BaIrRhO6 [P312], +0.5% uniaxial strain along [0001]; HSE06; energy difference ΔE with respect to the unstrained lattice 0.096 meV per atom; stress along the uniaxial loading direction (positive for tension) 0.426 GPa
Ta₄Au [Fmmm], under biaxial strain of -2% in the (010) plane; r2SCAN (remark: without LO-TO splitting); highest-frequency Γ mode without LO–TO splitting 180 1/cm
TiTaWAl [P4mm]; rev-vdW-DF2; mean density of states in a window of roughly ±0.4 eV centred on E_F 0.578 states/eV per atom
Ag₂Cu [P6₃/mmc]; r2SCAN; phonon-limited basal-plane resistivity at 300 K 3.527 μΩ cm; phonon-limited resistivity along the c axis at 300 K 3.606 μΩ cm; electron-phonon coupling constant λ 0.251; electron mean free path (EMFP) at 300 K 24.26 nm
Hf₃Zn₂In [P4/mmm], +1% [001] uniaxial strain, lateral dimensions fixed; r2SCAN; lowest zone-center optical phonon frequency (negative if imaginary) 62.06 1/cm
L12 CoPt₃, (001) biaxial strain, ε_∥ = +3%, ε_⊥ = 0; PET-OMat-S (machine-learned potential) (remark: without LO-TO splitting); highest-frequency Γ mode without LO–TO splitting 161 1/cm
BaSrTi₂N₄ [I4̄]; PBEsol+DMFT; calculated band gap 2.93 eV
FePtNi [I4mm], under biaxial strain of +2.4% in the (110) plane; SCAN; net spin moment 1.39 μ_B/atom
Ta₃P₅ [Cmcm]; HSE03+SOC; mean density of states in a window of roughly ±0.4 eV centred on E_F 0.366 states/eV per atom
RhPdCuAl [F4̄3m]; PBEsol; mean density of states in a window of roughly ±0.2 eV centred on E_F 0.281 states/eV per atom; mean Fermi speed 6.220 10⁵ m/s
ScMoN₃ [Ama2]; HSE06; ρ 4.686 g/cc; average nearest-neighbor distance 1.887 Å; lattice parameter a 3.579 Å; b-axis length 14.29 Å; length of lattice vector c 5.071 Å; average distance from the Sc site to its 6 nearest neighbors 2.259 Å
Sr2Ag3In [Cm]; r²SCAN+SOC; calculated band gap 0.00 eV
Sc₂PSe [C2/m]; SG4; mean density of states in a window of roughly ±0.4 eV centred on E_F 0.371 states/eV per atom
In2Al2PAs3 [P3m1]; PBEsol; volume 24.8 Å^3/atom
TaNi₄ [I4/m]; MACE-MPA-0 (machine-learned potential); B_0 199 GPa
La₂PtSn₃ [Imm2]; r2SCAN; volume 28.3 Å^3/atom
Mg₃ZnCd₂Cl₆ [C2/m]; HSE03; calculated band gap 0.43 eV
Mg₂AuIn [P4/mmm]; PBEsol (remark: without LO-TO splitting); highest-frequency Γ mode without LO–TO splitting 267 1/cm
SrSnPbTe₃ [Imm2], using the CaSnPbTe₃ cell parameters; PBEsol; lowest zone-center optical phonon frequency (negative if imaginary) 39.09 1/cm
Nb3W2Mo [Amm2]; r2SCAN; electron-phonon coupling constant λ 0.294; electron mean free path (EMFP) at 300 K 13.23 nm
Zn₃Ge₃P₃SbAs₂ [Cm]; r²SCAN+SOC; mean density of states in a window of roughly ±0.4 eV centred on E_F 0.055 states/eV per atom
MgZn₄S₅ [I4̄]; r²SCAN+D4; orientationally averaged electronic relative permittivity ε_r,∞ 5.042; mean long-wavelength refractive index 2.245; Δn (n_e − n_o) -0.001
NbAgIn₂ [P4/mmm]; r2SCAN; volume 19.4 Å^3/atom
stannite Cu2CdSiTe4 [I-42m]; SCAN+rVV10; formation enthalpy -0.17 eV per atom